Simulation summary

HSE06 predicts that B on Ga's site next to interstitial F in wurtzite GaN (P63mc) (charge 0, spin 1/2, about Cs symmetry, nucleus: Ga with 4 N at 1.90 to 1.94 Å, 1.9 Å from the atom with the most spin, mean of 2 alike) (remark: the isotropic part lacks core polarization) has a principal value of A(⁶⁹Ga) closest to zero of -58.2 MHz, a ⁶⁹Ga principal hyperfine coupling constant (second largest in magnitude) of -60.3 MHz and a ⁶⁹Ga principal hyperfine coupling constant (largest in magnitude) of -62.1 MHz.